r²SCAN run on In₃GaSbN₃ (Pm, monoclinic) (remark: doubtful: it includes the strain energy of another functional's geometry) finished: mixing energy relative to In₃GaN₄ and In₃GaSb₄ in the Pm structure = 241.0 meV/atom